ZrPtGa2 in Cmcm | GGA-PBEsol | V/N 16.5 A^3/atom
Na2TlPSe4 in I-42m, under 2 GPa | r²SCAN | lowest zone-center optical phonon frequency (negative if imaginary) 19.50 1/cm | orientationally averaged electronic relative permittivity ε_r,∞ 5.678 | long-wavelength refractive index n_∞ averaged over polarisation directions 2.383 | extraordinary minus ordinary refractive index 0.157
TlScS2 in P63/mmc | r²SCAN | lowest zone-center optical phonon frequency (negative if imaginary) 33.47 1/cm | κ_l,avg (300 K) 2.218 W/(m·K) | lattice thermal conductivity perpendicular to the c axis at 300 K 2.839 W/(m·K) | κ_L along the c axis at 300 K 0.975 W/(m·K) | mean phonon thermal conductivity κ_ph at 300 K, excluding phonon-isotope scattering 2.224 W/(m·K)
AgZnPO4 (silver zinc phosphate) in I-4 | AFQMC | E_coh 4.503 eV per atom
MgCd2ZnSe4 in P3m1 | r²SCAN (remark: doubtful) | κ_L along the c axis at 300 K 3.993 W/(m·K)
chalcopyrite copper gallium telluride, uniaxial [100] strain of +1% | PET-OMat-S (machine-learned potential) | lowest zone-center optical phonon frequency (negative if imaginary) 53.48 1/cm
Sn2TiO4 in P-3m1 | r²SCAN+rVV10 | V/N 16.6 A^3/atom
CaB2TiO6 in R-3c | r²SCAN+rVV10 (remark: doubtful) | m_e* 4.16 m_e
AlTaO4 (aluminum tantalate) in Cmmm, keeping the GaTaO4 lattice | RS-DDH | computed minimum direct band gap 4.098 eV
In2Ga2As3Sb in P3m1 | r²SCAN50 (remark: doubtful) | computed band gap 1.54 eV
Cl (chlorine) in Cmce, under 8 GPa | PET-OMAD-S+D3(BJ) (machine-learned potential) | lowest zone-center optical phonon frequency (negative if imaginary) 51.32 1/cm
BaInAu2Zn in I-4m2 | r²SCAN | V/N 24.7 A^3/atom
ZrTiPd2Si4 in P4mm | r²SCAN+SOC | electronic DOS in a window of about ±0.2 eV centered on the Fermi energy 0.527 states/eV per atom
CaYNi2 in P4/mmm, keeping the CaYPt2 lattice | LDA | electronic DOS in a window of about ±0.2 eV centered on the Fermi energy 0.616 states/eV per atom | average band velocity magnitude at E_F 4.286 10⁵ m/s
La2S2Te in Immm | r²SCAN0 | computed band gap 3.67 eV
Mo2Ru3Al in P4/mmm | GGA-PBEsol (remark: without LO-TO splitting) | highest phonon wavenumber at q = 0 (without LO–TO splitting) 338 1/cm
SrZn2O3 in Immm | r²SCAN+D3(BJ) | orientationally averaged electronic relative permittivity ε_r,∞ 4.145 | long-wavelength refractive index n_∞ averaged over polarisation directions 2.036
MgWPd6 in P4/mmm | SG4 | formation energy per atom -0.32 eV per atom
CaLaLuZn in I4/mmm | PET-OMat-S (machine-learned potential) | formation energy per atom -0.10 eV per atom
Cr2In in I4/mmm | vdW-DF3-opt1 | computed band gap 0.00 eV
double perovskite CaHe2ZrF6 | GGA-PBEsol | V/N 15.5 A^3/atom
MgTeO4 in I-4 | GGA-PBEsol | V/N 22.0 A^3/atom
FeSnF6 in R-3 | r²SCAN+rVV10 | magnetic moment 0.50 μ_B/atom
NaRhSSe in R3m | LDA | formation energy per atom -0.86 eV per atom